DFT results

Compound	System	Method	Remark	Electron affinity χ [eV]
ordered Hf0.5Ti0.5S3	two-dimensional (2D) nanosheet, strained -1% along both in-plane axes	r²SCAN	doubtful	5.2
CdSMoO6	two-dimensional (2D) nanosheet	GGA-PBEsol	-	5.6
ZrSnN2Cl2	sheet, +1% biaxial strain in its plane	GGA-PBEsol	-	5.7
ZrSSe	two-dimensional (2D) nanosheet	HSE06@PBE	doubtful	4.7
ordered W0.5Mo0.5S2	two-dimensional (2D) nanosheet, strained +1.5% along both in-plane axes	r²SCAN	-	4.5
AgCrP2Se6	sheet, +3.6% uniaxial strain in its plane, at right angles to a shortest lattice vector	WC	-	4.6
TiPt2S2Se4	two-dimensional (2D) nanosheet, uniaxially strained by +2% along a shortest lattice vector, transverse dimensions unchanged	GGA-PBEsol	doubtful	5.0
ordered SnSe1.5S0.5	two-dimensional (2D) nanosheet	LAK	-	5.2
GaS	two-dimensional (2D) nanosheet	HSE	-	3.5
NiBrI	two-dimensional (2D) nanosheet	WC	doubtful	4.7
Hg3AsSe4I	two-dimensional (2D) nanosheet, strained +2% along both in-plane axes	RPBE	doubtful	3.8
YI3	two-dimensional (2D) nanosheet, in the unit cell of SbI3	PW91	-	3.4
SnO	two-dimensional (2D) nanosheet	GGA-PBEsol	-	2.5
ordered Cd0.5Hg0.5Br2	two-dimensional (2D) nanosheet	PBE+D3(BJ)	-	4.9
MnBiSbTe4	two-dimensional (2D) nanosheet, strained +3.6% along both in-plane axes	GGA-PBE	-	4.5
PbCdBr4	two-dimensional (2D) nanosheet, strained +1% along both in-plane axes	WC	-	3.8